Computed values

With r2SCAN meta-GGA, we obtain for ScZnAlO4 (R3m) (+1.2% uniaxial strain along [0001]) a V/N of 11 Å3/atom.